Crystal & Case & Functional & Remark & Result \\
\hline
Si(110) slab with H atoms on the remaining surface sites & band of the symmetric Si-H stretch of SiH2 bonded to Cl and Ge (one mode per cell) at the reacting site after the step SiH2Cl2(g) → SiH2Cl* + Cl* (at two bonded surface atoms (bare Ge and bare Ge)), A_cell = 1.3 nm² & r²SCAN+rVV10 & the product may have lower forms & harmonic wavenumber 2218 cm⁻¹; Morse-estimated fundamental ν01 2141 cm⁻¹; harmonic frequency with H replaced by D 1588 cm⁻¹ \\
α-cristobalite SiO2(101) surface with 4.9 single silanol groups per nm² & band of the bend of CH bonded to two C and Hf (the 2nd highest in wavenumber of 6 such; one mode per cell) at the reacting site after the step O-H* + HfCp(NMe2)3 → O-Hf(C5H5)(NMe2)2* + HNMe2, A_cell = 1.6 nm² & rev-vdW-DF2 & such values missed their lab check in r2SCAN+rVV10; the product may have lower forms & harmonic wavenumber 1252 cm⁻¹ \\